First-principles data

* wurtzite GaN, nitrogen–phosphorus defect pair (N$_{i}$–P$_{N}$), charge 0, spin 1/2, about Cs symmetry, nucleus: Ga with 4 N at 1.90 to 1.94 Å and 1 P at 2.67 Å, 2.67 Å from the atom with the most spin, mean of 2 alike: HSE (remark: the isotropic part lacks core polarization) gallium-69 hyperfine parameter along the principal axis of weakest coupling 32.7 MHz, ⁶⁹Ga A-tensor eigenvalue of intermediate magnitude 35.0 MHz, largest-magnitude principal value of the ⁶⁹Ga hyperfine tensor 56.5 MHz